Simulation summary

## low-cristobalite SiO2 (101) facet terminated by single silanols at 4.9/nm², C atom (in a molecule with no bond to the surface; bonded to 3 H and N; one of 3 alike) of intact adsorbed NMe3, coverage = 0.61/nm2
r²SCAN ΔSCF on r²SCAN+rVV10 geometries results
remark: its lab check passed, but had no case like this
core-level C 1s binding energy (from the vacuum level of the adsorbate-free surface, calibrated to one measured line): 291.60 eV

## clean amorphous InGaZnO4, C atom (bonded to 2 H, O and C) of intact adsorbed EtOH, coverage = 0.86/nm2
HSE06 ΔSCF on r²SCAN+rVV10 geometries results
remark: its lab check passed, but had no case like this; one small patch, and a learned potential made the glass
core-level C 1s binding energy (from the vacuum level of the adsorbate-free surface, calibrated to one measured line): 292.81 eV

## O(2×2)/Ru(0001) surface with hcp-site O at 1/4 ML coverage, C atom (in C8H13Pt; bonded to H, 2 C and Pt; one of 4 alike) of the adsorbed product of the step Pt(MeCp)Me3 → Pt(MeCp)Me2* + Me*, coverage = 0.99/nm2
PBEsol ΔSCF on r²SCAN+rVV10 geometries results
remark: its lab check passed, but had no case like this; the product may have lower forms
core-level C 1s binding energy (from the Fermi level, calibrated to one measured line): 284.51 eV

## clean Si(100)-p(2×2) with buckled dimers, C atom (bonded to 3 H and F) of intact adsorbed CH3F, coverage = 0.85/nm2
HSE06 ΔSCF on r²SCAN+rVV10 geometries results
remark: less sure, as electrons probably drifted into a level that the hole pulls down
core-level C 1s binding energy (from the vacuum level of the adsorbate-free surface, calibrated to one measured line): 292.60 eV

## adsorbate-free (111) surface of CoSi2 with Si/Co/Si as its top three atomic layers, C atom (in C3H5O; bonded to 3 H and C) of reacted EtCOOH (split into C3H5O (on Co and Si) and OH (on Si)), coverage = 0.91/nm2
PBEsol ΔSCF on r²SCAN+rVV10 geometries results
remark: its lab check passed, but had no case like this; other products may be lower
core-level C 1s binding energy (from the Fermi level, calibrated to one measured line): 284.44 eV

## amorphous Al2O3 with a surface OH density of 7.2 nm⁻², C atom (bonded to 2 H, N and C) of intact adsorbed HNEtMe, coverage = 0.90/nm2
PBEsol ΔSCF on r²SCAN+rVV10 geometries results
remark: one small patch, and a learned potential made the glass; the surface is metastable, as it has a lower form
core-level C 1s binding energy (from the vacuum level of the adsorbate-free surface, calibrated to one measured line): 291.20 eV

## hydroxylated monoclinic HfO2(-111), with 2.3 terminal OH and 2.3 bridging OH per nm², C atom (in C4H12NSi; bonded to 3 H and Si; one of 2 alike) of the adsorbed product of the step O-H* + SiMe2(NMe2)2 → O-SiMe2(NMe2)* + HNMe2, coverage 0.76 per nm²
r²SCAN ΔSCF on r²SCAN+rVV10 geometries results
remark: its lab check passed, but had no case like this; the product may have lower forms
core-level C 1s binding energy (from the vacuum level of the adsorbate-free surface, calibrated to one measured line): 289.35 eV

## gaseous bis(cyclopentadienyl)iron (FeCp2), C atom (bonded to H, 2 C and Fe; one of 10 alike), isolated, in vacuum
PBEsol ΔSCF on r²SCAN+rVV10 geometries results
core-level C 1s binding energy (from the vacuum level, calibrated to one measured line): 290.19 eV
core-level C 1s binding-energy shift (relative to C bonded to 4 H in gaseous CH4): -0.65 eV

## β-Si3N4(0001) with 6.0 NH2 and 6.0 NH per nm², C atom (in C5MoO5; bonded to O and Mo; C-O 1.15 Å, C-Mo 1.97 Å) of the adsorbed product of the step Mo(CO)6 → Mo(CO)5* + CO, coverage 0.67 per nm²
r²SCAN ΔSCF on r²SCAN+rVV10 geometries results
remark: its lab check passed, but had no case like this; the product may have lower forms
core-level C 1s binding energy (from the vacuum level of the adsorbate-free surface, calibrated to one measured line): 290.39 eV

## bare TiSi2 (001) substrate (C54 phase), C atom (bonded to H and 2 C) of intact adsorbed pyrrole, coverage = 0.64/nm2
PBEsol ΔSCF on r²SCAN+rVV10 geometries results
remark: its lab check passed, but had no case like this; the thin slab distorts; the surface is metastable, as it has a lower form
core-level C 1s binding energy (from the Fermi level, calibrated to one measured line): 284.60 eV

## clean RuAl(110) surface, C atom (in C6H15NSi; bonded to 3 H and C; one of 4 alike) of reacted SiH3(NiPr2) (split into C6H15NSi (on Al and Ru) and 2 × H (on Ru)), coverage = 1.00/nm2
PBEsol ΔSCF on r²SCAN+rVV10 geometries results
remark: its lab check passed, but had no case like this; other products may be lower; the hole is probably overscreened in this small cell; a charge-transfer final state, so the main line may lie higher
core-level C 1s binding energy (from the Fermi level, calibrated to one measured line): 285.13 eV

## AlN(0001) with NH3 adsorbed on a quarter of the first-layer Al atoms and NH2 on all the others, C atom (in C5HF6O2, which has no bond to the surface; bonded to H and 2 C) of reacted hexafluoroacetylacetone (enol) (split into C5HF6O2 (with no bond to the surface) and H (on N)), coverage = 1.00/nm2
HSE06 ΔSCF on r²SCAN+rVV10 geometries results
remark: its lab check passed, but had no case like this; the slab has an unscreened polarization field; the slab's own field lowers the top's lines by roughly 0.55 eV against the substrate's; other products may be lower
core-level C 1s binding energy (from the vacuum level of the adsorbate-free surface, calibrated to one measured line): 288.11 eV

## pristine (010) facet of Pnma NiSi (smallest lattice constant b), C atom (bonded to H, C and S, and to Si of the surface) of intact adsorbed thiophene, coverage = 0.89/nm2
PBEsol ΔSCF on r²SCAN+rVV10 geometries results
remark: its lab check passed, but had no case like this; the thin slab distorts; the surface is metastable, as it has a lower form
core-level C 1s binding energy (from the Fermi level, calibrated to one measured line): 284.97 eV

## H/Si0.5Ge0.5(100)-(2×1) with two H per dimer, one on each atom, C atom (in C4H10Al; bonded to 3 H and C; one of 2 alike) of reacted AlEt3 (split into C4H10Al (on Ge) and C2H5 (on Si)), coverage = 0.82/nm2
r²SCAN ΔSCF on r²SCAN+rVV10 geometries results
remark: its lab check passed, but had no case like this; one random arrangement of the alloy; other products may be lower
core-level C 1s binding energy (from the vacuum level of the adsorbate-free surface, calibrated to one measured line): 289.49 eV

## Ir(111) surface with a 1/4 ML (2×2) oxygen overlayer in fcc hollow sites, C atom (bonded to 2 F, and to Ir of the surface) of intact adsorbed CF2, coverage = 0.98/nm2
r²SCAN ΔSCF on r²SCAN+rVV10 geometries results
remark: its lab check passed, but had no case like this; at best metastable, as a reacted form is lower
core-level C 1s binding energy (from the Fermi level, calibrated to one measured line): 287.68 eV

## Mo(110), with half a layer of O in threefold hollows (2×1), C atom (in CH3In; bonded to 3 H and In) of reacted InMe3 (split into CH3In (on Mo) and 2 × CH3 (on Mo)), coverage 0.89 per nm²
RPBE ΔSCF on r²SCAN+rVV10 geometries results
remark: its lab check passed, but had no case like this; other products may be lower
core-level C 1s binding energy (from the Fermi level, calibrated to one measured line): 284.10 eV

## gaseous benzenethiol (PhSH), C atom (bonded to 2 C and S), isolated, in vacuum
RPBE ΔSCF on r²SCAN+rVV10 geometries results
core-level C 1s binding energy (from the vacuum level, calibrated to one measured line): 291.02 eV
core-level C 1s binding-energy shift (relative to C bonded to 4 H in gaseous CH4): 0.18 eV

## gaseous dimanganese decacarbonyl (Mn2(CO)10), C atom (bonded to O and Mn; one of 10 alike), isolated molecule
HSE06 ΔSCF on r²SCAN+rVV10 geometries results
remark: its lab check passed, but lacked some of these elements
core-level C 1s binding energy (from the vacuum level, calibrated to one measured line): 293.88 eV
core-level C 1s binding-energy shift (relative to C bonded to 4 H in gaseous CH4): 3.04 eV

## clean Cu(111) surface, C atom (bonded to 3 H and C) of intact adsorbed EtI, coverage = 1.14/nm2
PBEsol ΔSCF on r²SCAN+rVV10 geometries results
remark: its lab check passed, but had no case like this
core-level C 1s binding energy (from the Fermi level, calibrated to one measured line): 285.00 eV

## gaseous 3-hexyne, C atom (bonded to 3 H and C; one of 2 alike), isolated molecule
RPBE ΔSCF on r²SCAN+rVV10 geometries results
core-level C 1s binding energy (from the vacuum level, calibrated to one measured line): 290.54 eV
core-level C 1s binding-energy shift (relative to C bonded to 4 H in gaseous CH4): -0.30 eV

## bare NiAl(110), C atom (bonded to 3 H and Al; one of 2 alike) of intact adsorbed AlMe3, coverage 1.08 per nm²
r²SCAN ΔSCF on r²SCAN+rVV10 geometries results
remark: its lab check passed, but had no case like this
core-level C 1s binding energy (from the Fermi level, calibrated to one measured line): 282.73 eV

## hydroxylated monoclinic ZrO2 (-111) facet with 4.5 μ-OH groups per nm², C atom (in C3H9Si; bonded to 3 H and Si; one of 3 alike) of reacted SiMe3Cl (split into C3H9Si (on O) and Cl (on Zr)), coverage = 0.75/nm2
HSE06 ΔSCF on r²SCAN+rVV10 geometries results
remark: its lab check passed, but had no case like this; other products may be lower
core-level C 1s binding energy (from the vacuum level of the adsorbate-free surface, calibrated to one measured line): 289.16 eV

## gaseous 1,3-diisopropyltriazene (Htriaz), C atom (bonded to H, N and 2 C; C-N 1.46 Å, C-C 1.52 to 1.53 Å), isolated, in vacuum
r²SCAN ΔSCF on r²SCAN+rVV10 geometries results
core-level C 1s binding energy (from the vacuum level, calibrated to one measured line): 291.70 eV
core-level C 1s binding-energy shift (relative to C bonded to 4 H in gaseous CH4): 0.86 eV
initial-state part of the C 1s shift (relative to C bonded to 4 H in gaseous CH4): 1.84 eV
final-state (screening) part of the C 1s shift (relative to C bonded to 4 H in gaseous CH4): -0.98 eV

## gaseous dimethyl sulfide (Me2S), C atom (bonded to 3 H and S; one of 2 alike), isolated molecule
RPBE ΔSCF on r²SCAN+rVV10 geometries results
core-level C 1s binding energy (from the vacuum level, calibrated to one measured line): 291.16 eV
core-level C 1s binding-energy shift (relative to C bonded to 4 H in gaseous CH4): 0.32 eV